{"formula": "M-phase (P21/c) Hf0.5Zr0.5O2 (011) film with 8 layers of metal ions and vacuum on both sides", "case": "layered Hf/Zr ordering, 3 adsorbed H2O per face, 38 Å² surface cell", "xc": "r2SCAN on r2SCAN+rVV10 geometries", "remark": "the same calculation in r2SCAN+rVV10 missed its lab check", "specific surface energy (mean of both faces, relative to the crystal and free H2O at 0 K) [J m-2]": -0.23, "reaction energy per H2O taken up by the bare film (negative if exothermic) [eV]": -1.487}
{"formula": "bare bixbyite In2O3(111)", "case": "Cl atom (in ClMoO2; bonded to Mo) of reacted MoO2Cl2 (split into ClMoO2 (on In and O) and Cl (on In)), coverage 0.56 per nm²", "xc": "PBEsol ΔSCF on r2SCAN+rVV10 geometries", "remark": "not checked against measurements; other products may be lower", "ΔEB(Cl 2p3/2) relative to Mo-bonded Cl in MoO2Cl2 gas [eV]": -1.41}
{"formula": "fivefold site on the (100) surface of ScF3", "case": "reaction Sc* + 3 F* + pyridine(g) → Sc vacancy + ScF3(py)(g) (py = pyridine) at a top Sc atom (originally bonded to 5 F), simulation cell with a 1.62 nm² cross-section parallel to the surface", "xc": "ωB97M-V//r2SCAN+rVV10", "remark": "not checked against measurements; the vacancy's form may be peculiar to r2SCAN+rVV10", "overall reaction energy, normalized per atom removed [eV]": 3.86}
{"formula": "amorphous-state HfOF2", "case": "reaction HfCl3* + F* → Hf vacancy + HfFCl3(g) at a top Hf atom (originally bonded to 6 F), simulation cell with a 1.39 nm² cross-section parallel to the surface", "xc": "rev-vdW-DF2//r2SCAN+rVV10", "remark": "not checked against measurements; one site of one small amorphous model", "etch product desorption energy [eV]": 2.04}
{"formula": "electron-attachment-induced OH loss from gas-phase MoF2(OH) giving MoF2⁻", "xc": "B2GP-PLYP-D3(BJ)//ωB97X-D3(BJ)", "remark": "not checked against measurements; a ground state's spin is unsure", "thermodynamic energy threshold E_thr at 0 K [eV]": 3.09}
{"formula": "gas-phase dissociative ionization e⁻ + Si(OH)2(OEt) → Si(OH)(OEt) + OH⁺ + 2 e⁻", "xc": "B2GP-PLYP-D3(BJ)//ωB97X-D3(BJ)", "remark": "not checked against measurements", "thermodynamic energy threshold E_thr at 0 K [eV]": 16.32}
{"formula": "the reaction CH3CH* → CH2CH* + H* on Si-terminated TiSi(210) (axes b < c < a)", "xc": "harmonic transition-state theory on rev-vdW-DF2", "remark": "this method missed its lab check on barriers", "log10 k_fwd (s⁻¹) at 200 °C": 7.6, "log10 k_fwd (s⁻¹) at 300 °C": 8.5, "log10 k_fwd (s⁻¹) at 400 °C": 9.2, "log10 of the backward rate constant in site⁻¹ s⁻¹ at 300 °C and unit coverages": 11.0}
{"formula": "carbon–lutetium neutral-atom pair in isolation", "case": "zero of energy at infinitely separated atoms, lowest electronic state obtained", "xc": "scalar-relativistic CCSD(T)", "remark": "not checked against measurements", "interaction energy ΔE_int at 1.4 Å [eV]": 3.293, "interaction energy ΔE_int at 1.5 Å [eV]": 0.783, "interaction energy ΔE_int at 1.6 Å [eV]": -0.828}